DFT results

crystal	functional	C-O stretch of atop CO [cm⁻¹]
Rh/Ru(0001) overlayer system at 220 °C with +1.5% applied strain	RPBE harmonic vibrations	2019